First-principles data

PET-OMat-S (machine-learned potential) run on Cd4TeO3 (space group P-43m) finished: ΔH_mix relative to CdTe (F-43m) and CdO (F-43m) = 144.2 meV atom⁻¹